DFT results

crystal & symmetry & system & method & remark & result \\
\hline
Y2ZnAl & P4/mmm & neutral Y-on-Al antisite, 32-atom cell & vdW-DF2 & - & electronic DOS in a window of about ±0.4 eV centered on the Fermi energy 0.881 states/eV per atom \\
t-VLaO$_4$ & - & gallium-for-vanadium substitution (Ga$_{V}$), 1 in 6 & WC & - & M$_{tot}$ per cell 2 μB; max. atomic spin moment m$_s$ 0.398 μB \\
InRu$_4$Sc$_2$Hf & C2/m & - & r²SCAN+SOC & doubtful: it includes the strain energy of another functional's geometry & alloy formation enthalpy from the R-3m parent compounds Hf$_3$Ru$_4$In and Sc$_3$Ru$_4$In -21.96 meV/atom \\
beta-Sr$_2$SiO$_4$ & P2$_1$/c & potassium-for-strontium substitution (K$_{Sr}$) (8-fold site), 1 in 8 & SevenNet-l3i5 (machine-learned potential) & - & substitution energy 4.36 eV \\
MoW$_2$Ta$_3$ & P4/mmm & (1 1 0) surface plane, 4.5 Å film & SCAN+rVV10 & - & electronic DOS in a window of about ±0.2 eV centered on the Fermi energy 1.216 states/eV per atom \\
WVNb$_2$C$_3$ & R3m & neutral antisite tungsten on the vanadium sublattice (W$_{V}$), 28-atom cell, from the pure elements & r2SCAN & - & formation energy E$_f$ 0.66 eV \\
InZr$_2$Mg & P4/mmm & zinc-for-indium substitution (Zn$_{In}$), 1 in 8 & PBEsol & - & electronic DOS in a window of about ±0.4 eV centered on the Fermi energy 0.825 states/eV per atom \\
ordered In$_{0.75}$Ga$_{0.25}$As & Cm & - & LDA & - & calculated E$_{gap}$ (HOMO-LUMO) 0.000 eV \\
NbTa$_2$ZrN$_4$ & P-6m2 & neutral nitrogen vacancy defect (Vac$_{N}$) (next to 3 Nb and 3 Ta), 32-atom cell & AM05 & - & electronic DOS in a window of about ±0.4 eV centered on the Fermi energy 0.357 states/eV per atom \\
MgScIrPt & P4mm & Zn substituting for Mg, 1 in 8 & r²SCAN+SOC & doubtful: it includes the strain energy of another functional's geometry & substitution energy 0.48 eV \\
TaRb$_2$CsS$_2$Se$_2$ & Fmm2 & - & LDA & - & ΔH$_f$ -1.36 eV per atom \\
InCu$_2$Ca & Pmma & (0 0 1) surface plane, 14.3 Å film & HISS & - & calculated bandgap energy 0.00 eV \\
Pt$_3$RuSr$_2$Ge$_4$ & P-4m2 & gold-for-platinum substitution (Au$_{Pt}$) (4-fold site), 1 in 9 & HSE06 & - & substitution energy 1.53 eV \\
In$_3$Ag$_8$ & C2/m & (1 1 0) surface plane, 7.4 Å film & HSE06 & doubtful: it includes the strain energy of another functional's geometry & surface energy γ 0.78 J/m² \\
Ag$_2$SbTe$_2$Se & Cm & - & MGGAC & - & electronic DOS in a window of about ±0.4 eV centered on the Fermi energy 0.591 states/eV per atom \\
Mg2Ni3As & P63/mmc & (10-10) surface, 12.9 Å film & HSEsol & - & calculated bandgap energy 0.00 eV \\
Zn$_2$Cd$_3$MgO$_6$ & R3 & - & r²SCAN0 & - & calculated widest band gap in the vicinity of the Fermi level 2.801 eV; calculated E$_{gap}$ (HOMO-LUMO) 2.801 eV \\
Ni$_4$MgP$_2$ & R-3m & (11-20) surface plane, 3.8 Å film & HSE06 & - & electronic DOS in a window of about ±0.2 eV centered on the Fermi energy 0.372 states/eV per atom \\
In$_3$CuSr & I4mm & (1 0 0) surface plane, 6.7 Å film & optPBE-vdW & doubtful: it includes the strain energy of another functional's geometry & surface energy γ 0.72 J/m² \\
Sn$_3$Al$_2$Ba$_3$ & P2$_1$/m & neutral antisite tin on the aluminum sublattice (Sn$_{Al}$), 32-atom cell & HSE06 & - & calculated E$_{gap}$ (HOMO-LUMO) 0.000 eV \\
MoW$_2$Ta & F-43m & - & PET-OMat-S (machine-learned potential) & - & average volume per atom 16.5 Å³ per atom \\
Bi$_2$AuPd$_3$Sb$_6$ & R-3 & neutral antisite bismuth on the gold sublattice (Bi$_{Au}$), 48-atom cell & r2SCAN & - & mean outward displacement of first-shell atoms from the defect site 0.231 Å; maximum host-atom displacement 0.232 Å \\
AlZr$_3$N & Cmcm & - & PBEsol & - & bulk modulus B 144 GPa \\
Al$_4$Mo$_{11}$Nb & Amm2 & neutral molybdenum vacancy defect (Vac$_{Mo}$) (site 5 of 6), 32-atom cell & r²SCAN+SOC & - & electronic DOS in a window of about ±0.4 eV centered on the Fermi energy 0.539 states/eV per atom \\
Mn$_4$Cu$_3$EuO$_{12}$ & Im-3 & iron-for-manganese substitution (Fe$_{Mn}$), 1 in 8 & r2SCAN & not the ground state & electronic DOS in a window of about ±0.4 eV centered on the Fermi energy 0.363 states/eV per atom; spin polarization near E$_F$ 67.39 %; M$_{tot}$ per cell 44.96 μB; max. atomic spin moment m$_s$ 6.041 μB \\
GaIn$_2$Mg$_3$Ca$_3$ & P-62m & (10-10) surface plane, 20.6 Å film & r2SCAN & - & surface energy γ 0.90 J/m² \\
TiV$_2$O$_5$ & Cmcm & - & PBEsol & - & bulk modulus B 167 GPa \\
Sc2TeS & P63/mmc & (11-20) surface, 7.6 Å film & r²SCAN+SOC & - & calculated bandgap energy 0.00 eV \\
RhPdBaGe$_2$ & I-4m2 & neutral antisite germanium on the rhodium sublattice (Ge$_{Rh}$), 25-atom cell & HSE06 & - & electronic DOS in a window of about ±0.4 eV centered on the Fermi energy 0.411 states/eV per atom \\
ordered Sc$_{0.625}$Ga$_{0.375}$N & P2/m & tin-for-gallium substitution (Sn$_{Ga}$) (site 2 of 2), 1 in 6 & PET-OMAD-S+D3(BJ) (machine-learned potential) & - & substitution energy 0.93 eV \\
ordered Ba$_2$SiTe$_{3.5}$S$_{0.5}$ & Pm & - & PET-OMat-S (machine-learned potential) & - & bulk modulus B 23 GPa \\
Ga$_3$FeMg$_2$ & P6$_3$/mmc & - & PBEsol & - & lattice parameter a 5.207 Å; unit-cell parameter c 8.068 Å; crystal density 5.499 g/cm³; mean NN distance 2.618 Å; min. internuclear distance 2.499 Å \\